First-principles data

r2SCAN linear response gives Mn2FeCrO6 [R3] (transition: Curie) a paramagnetic Curie temperature θ_p from linear-response theory of -615 K, a magnon band width W_mag (linear-response method) of 137 meV and a D_sw (linear response) of 513 meV Å².
r2SCAN linear response gives Sr2CrRuO6 [R-3] (transition: Curie) a paramagnetic Curie temperature θ_p from linear-response theory of -850 K and a magnon band width W_mag (linear-response method) of 164 meV.
PBE+U linear response predicts that Li2Fe2MoO5 [P-1] (transition: Curie) has a paramagnetic Curie temperature θ_p from linear-response theory of -169 K.
r2SCAN linear response predicts that LiPdGaF6 [P-31c] (transition: Néel) has a paramagnetic Curie temperature θ_p from linear-response theory of -32 K, a magnon band width W_mag (linear-response method) of 8 meV and a linear-response magnon speed of 5.9 km s⁻¹.
r2SCAN linear response predicts that SrCrO2 [P4/mmm] (transition: Néel) has a paramagnetic Curie temperature θ_p from linear-response theory of -999 K, a magnon band width W_mag (linear-response method) of 134 meV and a linear-response magnon speed of 56.0 km s⁻¹.
PBE+U linear response gives infinite-layer SrCuO2 [P4/mmm] (transition: Néel) a paramagnetic Curie temperature θ_p from linear-response theory of -371 K.
PBE linear response gives cubic quadruple perovskite LaMn7O12 (transition: Curie) a paramagnetic Curie temperature θ_p from linear-response theory of -143 K.
PBE linear response gives Ba2FeReO6 [P6_3mc] (transition: Curie) a paramagnetic Curie temperature θ_p from linear-response theory of 755 K, a magnon band width W_mag (linear-response method) of 178 meV and a D_sw (linear response) of 685 meV Å².
r2SCAN linear response predicts that Mn2Be17 [R-3m] (transition: Curie) has a paramagnetic Curie temperature θ_p from linear-response theory of 1814 K and a magnon band width W_mag (linear-response method) of 606 meV.
r2SCAN linear response predicts that Ni2PdSe3 [P6_3/mcm] has a paramagnetic Curie temperature θ_p from linear-response theory of -436 K.
r2SCAN linear response predicts that RbCuCl2F [I4/mcm] (transition: Néel) has a paramagnetic Curie temperature θ_p from linear-response theory of -286 K, a magnon band width W_mag (linear-response method) of 272 meV and a linear-response magnon speed of 140.3 km s⁻¹.
PBE linear response predicts that Fe3Co4As [Im-3m] (transition: Curie) has a paramagnetic Curie temperature θ_p from linear-response theory of 1378 K, a magnon band width W_mag (linear-response method) of 1050 meV and a D_sw (linear response) of 412 meV Å².